{"compound": "Ag7Ge", "space_group": "Fm-3m, #225", "system": "biaxially strained by +0.5% in the (001) plane", "method": "GFN1-xTB (tight binding)", "cell volume per atom [Å³ per atom]": 18.7}
{"compound": "HfCrNaTe4", "space_group": "Cm, #8", "system": "NM calculation", "method": "r²SCAN+rVV10", "remark": "doubtful: it includes the strain energy of another functional's geometry", "energy relative to the FM-initialized state [meV per Cr atom]": 2009}
{"compound": "carbon bisulfide", "space_group": "P42/mnm, #136", "method": "optB88-vdW", "remark": "doubtful", "electron band mass [m_e]": 1.20}
{"compound": "AuSrS2", "space_group": "R-3m, #166", "method": "DFT-PBEsol", "electronic density of states near the Fermi level (within about 0.2 eV) [states/eV per atom]": 1.133, "avg. Fermi velocity v_F [10⁵ m/s]": 1.944, "elastic modulus C11 [GPa]": 34.58, "elastic modulus C12 [GPa]": 24.55, "elastic modulus C13 [GPa]": 32.18, "elastic modulus C33 [GPa]": 51.54}
{"compound": "Pd2SmCaAs2", "space_group": "P-3m1, #164", "method": "PET-OMat-S (machine-learned potential)", "cell volume per atom [Å³ per atom]": 21.6}
{"compound": "Ta4NbMo5", "space_group": "P4/mmm", "method": "DFT-PBEsol", "cell volume per atom [Å³ per atom]": 16.3}
{"compound": "Nb15Ti", "space_group": "Pm-3m, #221", "method": "DFT-r2SCAN", "a-axis lattice constant [Å]": 6.598, "ρ [g cm⁻³]": 8.333, "⟨d_NN⟩ [Å]": 2.850}
{"compound": "r-BN", "space_group": "R3m", "system": "at 3 GPa", "method": "r²SCAN+rVV10", "volume change [%]": -6.031}